Calculated properties

[hybrid DFT (HSE06)] beta-Si3N4 (space group P6_3/m), interstitial Ag (Ag(i)), total magnetic moment 0 μB for q = -1 and 1 μB for q = -2 (remark: one charge is never the lowest (negative U); from an extrapolated curve; such values missed their lab check): relaxation energy (charge -2, from the geometry of charge -1) = 2.43 eV, Huang Rhys factor (charge -2, from the geometry of charge -1) = 51
[DFT (r2SCAN)] Si, Au–Te defect pair (Au(Si)–Te(Si)), total magnetic moment 2 μB for q = +1 and 1 μB for q = 0 (remark: the spin is unsure; such values missed their lab check): relaxation energy (charge +1, from the geometry of charge 0) = 0.14 eV, Huang Rhys factor (charge +1, from the geometry of charge 0) = 9.3, effective phonon energy (charge +1, along the +1/0 configuration coordinate) = 15 meV, relaxation energy (charge 0, from the geometry of charge +1) = 0.11 eV, Huang Rhys factor (charge 0, from the geometry of charge +1) = 7.8, effective phonon energy (charge 0, along the +1/0 configuration coordinate) = 14 meV
[HISS] monoclinic HfO2, Ag-on-Hf substitution (Ag(Hf)), total magnetic moment 1 μB for q = -2 and 0 μB for q = -3 (remark: such values missed their lab check): relaxation energy (charge -2, from the geometry of charge -3) = 1.23 eV, Huang Rhys factor (charge -2, from the geometry of charge -3) = 47, effective phonon energy (charge -2, along the -2/-3 configuration coordinate) = 22 meV, relaxation energy (charge -3, from the geometry of charge -2) = 1.39 eV, Huang Rhys factor (charge -3, from the geometry of charge -2) = 55, effective phonon energy (charge -3, along the -2/-3 configuration coordinate) = 21 meV
[DFT (r2SCAN)] 4H-SiC (space group P6_3mc), vacancy–vacancy defect pair (V(C)–V(C)), both on k sites of C, spin moment 1 μB in charge state -1 and 0 μB in charge state -2 (remark: such values missed their lab check): relaxation energy (charge -1, from the geometry of charge -2) = 0.41 eV, Huang Rhys factor (charge -1, from the geometry of charge -2) = 14, effective phonon energy (charge -1, along the -1/-2 configuration coordinate) = 25 meV, relaxation energy (charge -2, from the geometry of charge -1) = 0.36 eV, Huang Rhys factor (charge -2, from the geometry of charge -1) = 9.2, effective phonon energy (charge -2, along the -1/-2 configuration coordinate) = 32 meV
[hybrid DFT (HSE06)] α-quartz SiO2, Nb-on-Si substitution (Nb(Si)), total magnetic moment 1 μB for q = 0 and 2 μB for q = -1 (remark: such values missed their lab check): relaxation energy (charge 0, from the geometry of charge -1) = 1.33 eV, Huang Rhys factor (charge 0, from the geometry of charge -1) = 34, effective phonon energy (charge 0, along the 0/-1 configuration coordinate) = 32 meV, relaxation energy (charge -1, from the geometry of charge 0) = 1.26 eV, Huang Rhys factor (charge -1, from the geometry of charge 0) = 31, effective phonon energy (charge -1, along the 0/-1 configuration coordinate) = 33 meV